{"formula": "ScTi2Fe3", "sg": "P4/mmm", "xc": "MACE-MPA-0 (machine-learned potential)", "frequency of the lowest Γ-point optical mode (negative values denote imaginary frequencies) [cm^-1]": 113.2}
{"formula": "cubic intermetallic MgRuIrSn", "sg": "F4̄3m", "xc": "DFT (PBEsol)", "frequency of the lowest Γ-point optical mode (negative values denote imaginary frequencies) [cm^-1]": 149.8}
{"formula": "PtNi8", "sg": "I4/mmm", "xc": "MEAM (force field)", "frequency of the lowest Γ-point optical mode (negative values denote imaginary frequencies) [cm^-1]": 137.0}
{"formula": "orthorhombic intermetallic CaYPt₂", "sg": "Amm2", "xc": "PET-OMAD-S (machine-learned potential)", "frequency of the lowest Γ-point optical mode (negative values denote imaginary frequencies) [cm^-1]": 74.82}
{"formula": "TaWCr2", "sg": "Fm-3m", "xc": "DFT (PBEsol)", "frequency of the lowest Γ-point optical mode (negative values denote imaginary frequencies) [cm^-1]": 177.8}
{"formula": "FeCo2Ni", "sg": "P4mm", "xc": "DFT (PBEsol)", "frequency of the lowest Γ-point optical mode (negative values denote imaginary frequencies) [cm^-1]": 151.3}
{"formula": "Sc4HfPd5", "sg": "P4/mmm", "xc": "DFT (PBEsol)", "frequency of the lowest Γ-point optical mode (negative values denote imaginary frequencies) [cm^-1]": 43.07}
{"formula": "tetragonal intermetallic La₅Au", "sg": "P4/mmm", "xc": "SevenNet-0 (machine-learned potential)", "frequency of the lowest Γ-point optical mode (negative values denote imaginary frequencies) [cm^-1]": 18.87}
{"formula": "monoclinic cesium vanadium selenide (CsVSe₂)", "sg": "C2/c", "xc": "SevenNet-l3i5 (machine-learned potential)", "frequency of the lowest Γ-point optical mode (negative values denote imaginary frequencies) [cm^-1]": 31.19}
{"formula": "orthorhombic GaIn₃SSe₃", "sg": "Pmc2₁", "xc": "PET-OMat-S+D3(BJ) (machine-learned potential)", "frequency of the lowest Γ-point optical mode (negative values denote imaginary frequencies) [cm^-1]": 17.50}
{"formula": "tetragonal intermetallic MgRhZn", "sg": "I4/mmm", "xc": "DFT (PBEsol)", "frequency of the lowest Γ-point optical mode (negative values denote imaginary frequencies) [cm^-1]": 109.3}
{"formula": "monoclinic intermetallic Ag₄CuAl₃", "sg": "P2/m", "xc": "EAM (force field)", "frequency of the lowest Γ-point optical mode (negative values denote imaginary frequencies) [cm^-1]": 50.19}